DFT results

Al2GaLuO6 (space group R3) / mBJ (remark: doubtful) / hole mass (harmonic mean over directions) 3.304 m_e
AlIn4P3As2 (space group Cm) / DFT-PBEsol / hole mass (harmonic mean over directions) 0.118 m_e
ZnMg4O5 (space group Immm) / PBEsol+D3(BJ) / hole mass (harmonic mean over directions) 2.117 m_e
beta-quartz GeO2 / DFT-PBEsol (remark: doubtful) / hole mass (harmonic mean over directions) 3.425 m_e
Al4N3F3 (space group C2) / DFT (r2SCAN) / hole mass (harmonic mean over directions) 2.039 m_e
Sc4AlInN6 (space group Pm) / WC (remark: doubtful) / hole mass (harmonic mean over directions) 0.642 m_e
Be2CaCS (space group P3m1) / GLLB-SC / hole mass (harmonic mean over directions) 0.546 m_e
Ac4O4Br3Cl (space group I4mm) / DFT (r2SCAN) / hole mass (harmonic mean over directions) 0.847 m_e / highest zone-centre vibration of the computed cell 486.0 cm⁻¹ / energy of mixing from AcOCl and AcOBr in the P4/nmm structure 4.319 meV/atom